* (0001) face of ruthenium with 25% of its hcp hollows filled by oxygen in a 2×2 superstructure, surface Ru atom (bonded to O and 9 Ru, and to Ga of the adsorbate; 1.1 Å below the adsorbate-free surface's top heavy atom; one of 3 alike) beside reacted GaMe3 (split into CH3Ga (on Ru) and 2 × CH3 (on Ru)), coverage 0.99 per nm²: r2SCAN+rVV10 (remark: other products may be lower) Ru–O bond length 2.02 Å, smallest bond length d(Ru–Ru) 2.60 Å, longest Ru-Ru bond distance 2.82 Å, interatomic distance of the Ru-Ga bond (substrate to adsorbate) 2.55 Å